DFT results

AgSbTeSe in I-4m2 by SevenNet-l3i5 (machine-learned potential) (remark: doubtful: the cell and its end members may not have kept one structure) => energy of mixing from AgSbTe2 and AgSbSe2 in the P4/mmm structure 11.46 meV/atom